Crystal, System, Functional, Remark, Result
a free-standing (001) film of 6 cation layers cut from antipolar orthorhombic (Pbca) HfO2, "indexed on a 10.0 × 5.2 × 5.0 Å cell, bare, doped with 1 Al for Hf and 1 interstitial H per 52 Å² cell, dopants in the middle layers", r²SCAN+rVV10, not checked against measurements, Al dopant formation energy with α-Al2O3 and H2O as sources and monoclinic HfO2 as sink 1.038 eV per Al; magnitude of the dopant-induced change in the vacuum potential step across the slab 0.88 eV
free-standing (010) slab of polar orthorhombic (Pca21) ZrO2 with 6 cation layers, "polar axis c, 2×1 cell, bare, doped with 1 Al for Zr and 1 interstitial H per 54 Å² cell, dopants in the middle layers", PBEsol on r²SCAN+rVV10 geometries, not checked against measurements, Al dopant formation energy with α-Al2O3 and H2O as sources and monoclinic ZrO2 as sink 0.291 eV per Al; magnitude of the dopant-induced change in the vacuum potential step across the slab 0.11 eV